Simulation summary

Within SevenNet-l3i5 (machine-learned potential), Ba2SrRuS6 [#87] (remark: without LO-TO splitting) is found to have a highest Γ-point phonon frequency of 343 cm^-1.